First-principles data

Compound & Space group & System & Theory & Remark & Result \\
\hline
HfPt$_{2}$S$_{3}$Se$_{3}$ & - & nitrogen replacing sulfur (site 2 of 3) in a sheet, 1/9 substitution & r2SCAN+rVV10 & - & computed largest energy gap near the Fermi level 0.349 eV; computed E$_{LUMO}$ − E$_{HOMO}$ 0.349 eV \\
PdGeS$_{3}$ & Cmc2$_{1}$, No. 36 & - & GLLB-SC & - & computed E$_{gap}$ 1.37 eV \\
orthorhombic LaYO3 & Pnma & Lu substituting for La, 12.5% Lu & vdW-DF-cx & - & computed largest energy gap near the Fermi level 4.474 eV; computed E$_{LUMO}$ − E$_{HOMO}$ 4.474 eV \\
In$_{3}$Al$_{2}$NP$_{4}$ & Cm, No. 8 & neutral indium-site vacancy (next to 4 P), supercell size: 30 atoms & r²SCAN & - & total magnetic moment per cell 1 Bohr magnetons; highest spin moment of any atom 0.307 Bohr magnetons \\
ordered PbCdS$_{1.5}$Te$_{0.5}$ & Cm, No. 8 & - & r²SCAN & - & electron effective mass 0.27 m_0 \\
Mg2ZrTi & P4mm & (110) surface, 6.3 Å film & GGA-PBEsol & - & surface formation energy 1.37 J/m2 \\
Ni$_{9}$PbGe$_{2}$ & P$\bar{3}$m1, No. 164 & - & r²SCAN & - & ρ 10.32 g/cm^3; mean nearest-neighbour (NN) spacing 2.492 Å; length of lattice vector a 5.127 Å; lattice constant c 6.226 Å; mean nearest-neighbour (NN) distance of germanium for a coordination number of 12 2.537 Å; mean nearest-neighbour (NN) distance of lead for a coordination number of 12 2.597 Å \\
(10$\bar{1}$0)-oriented CsNa$_{2}$Bi surface & P$\bar{3}$m1, No. 164 & 9.7-Å-thick slab & HSE & - & surface formation energy 0.27 J/m2 \\
(001)-oriented Sc$_{2}$CuS surface & Cmcm, No. 63 & 11.2-Å-thick slab & optB88-vdW & - & density of states within about 0.2 eV of the Fermi energy 0.653 states/eV per atom \\
(111)-oriented Hf$_{6}$Al$_{2}$N surface & Fm$\bar{3}$m, No. 225 & 10.0-Å-thick slab & HSE & - & computed E$_{gap}$ 0.00 eV \\
(010)-oriented ordered LaGa$_{0.5}$Al$_{2.5}$ surface & Amm2, No. 38 & 16.5-Å-thick slab & r2SCAN+SOC & doubtful & density of states within about 0.2 eV of the Fermi energy 0.454 states/eV per atom \\
Mn4NiAuN2 & P-6m2 & (11-20) surface, 7.0 Å film & GGA-PBEsol & - & magnetization M 1.30 μB/atom \\
BaZrNb2O8 & P-3m1 & - & SevenNet-l3i5 (machine-learned potential) & - & V/N 19.0 Å^3/atom \\
Ti4CP2N & P-3m1 & - & r²SCAN & - & V/N 12.4 Å^3/atom \\
(100)-oriented NbSiC$_{2}$ surface & Pmn2$_{1}$, No. 31 & 9.5-Å-thick slab & HSE & - & electron work function 4.14 eV \\
Y3VPd12 & P4/mmm & neutral Y vacancy (site 1 of 2), 32-atom cell & r²SCAN & - & density of states within about 0.4 eV of the Fermi energy 0.697 states/eV per atom \\
Y4BiAs2Se & P2/m & neutral Y vacancy (next to 3 As, 2 Bi and 1 Se), 32-atom cell & r²SCAN & - & density of states within about 0.4 eV of the Fermi energy 0.178 states/eV per atom \\
(110)-oriented HfTa$_{2}$Mn$_{3}$ surface & P4/mmm, No. 123 & 8.6-Å-thick slab & r2SCAN+rVV10 & doubtful: it includes the strain energy of another functional's geometry & surface formation energy 2.77 J/m2 \\
Ta$_{2}$NbN$_{3}$ & P6$_{3}$/mmc, No. 194 & lead replacing tantalum, 1/16 substitution & mBEEF & doubtful: it includes the strain energy of another functional's geometry & substitutional energy 6.50 eV \\
silver thioarsenate & Pmn2$_{1}$, No. 31 & sodium replacing silver (site 2 of 2), 1/12 substitution & GGA-PBEsol & - & substitutional energy -1.60 eV \\
Mg$_{3}$FeAl$_{9}$Si$_{5}$ & P31m, No. 157 & bismuth replacing silicon (site 2 of 2), 1/15 substitution & r²SCAN & - & density of states within about 0.4 eV of the Fermi energy 0.226 states/eV per atom \\
(110)-oriented NbIrCuAl surface & F$\bar{4}$3m, No. 216 & 4.3-Å-thick slab & HSE & - & electron work function 4.58 eV \\
In$_{4}$Sn$_{5}$ & I4/mmm, No. 139 & neutral indium-site vacancy, supercell size: 27 atoms & HSE & - & density of states within about 0.4 eV of the Fermi energy 0.422 states/eV per atom \\
Nb$_{2}$SC MAX phase & - & - & GGA-PBEsol & - & density of states within about 0.4 eV of the Fermi energy 0.451 states/eV per atom \\
Cd5Hg3Se4Te4 & Pm & Zn substituting for Hg (site 1 of 3), 1 in 6 & DFT-LDA & doubtful: it includes the strain energy of another functional's geometry & substitutional energy -0.65 eV \\
PdNiCuIn2 & P3m1 & neutral Cu-on-Pd antisite (next to 3 Cu, 5 In and 3 Ni), 30-atom cell, from the pure elements & MS0 & doubtful: it includes the strain energy of another functional's geometry & formation energy E$_{f}$ 0.76 eV \\
Zn$_{3}$Ga$_{2}$Si$_{3}$N$_{8}$ & Cmm2, No. 35 & neutral zinc antisite on the gallium site (next to 2 N), 32-atom cell, chemical potentials of the pure elements & r²SCAN & doubtful & formation energy E$_{f}$ 1.31 eV \\
Cu$_{2}$SnTeS$_{2}$ & Cc, No. 9 & - & HSE & - & computed E$_{gap}$ 0.82 eV \\
(001)-oriented Ba$_{2}$VO$_{4}$ surface & I4/mmm, No. 139 & 6.6-Å-thick slab & sX-LDA & doubtful: this k-mesh is coarse for a metal & E$_{vac}$ − E$_{CBM}$ 0.89 eV \\
SrNiO3 & R-3m & - & GGA-PBEsol & - & magnetization M 0.21 μB/atom \\
(10$\bar{1}$1)-oriented CaZn$_{2}$Sb$_{2}$ surface & P$\bar{3}$m1, No. 164 & 13.6-Å-thick slab & r²SCAN & - & E$_{vac}$ − E$_{CBM}$ 3.42 eV \\
Zr$_{3}$Au & P4/mmm, No. 123 & - & MS-B86bl & - & density of states within about 0.2 eV of the Fermi energy 0.766 states/eV per atom \\